| formula | space group | theory | DOS near EF (about ±0.2 eV) [states/eV per atom] |
|---|---|---|---|
| Sr2Ag2PSb | P-6m2, No. 187 | DFT-LDA | 0.039 |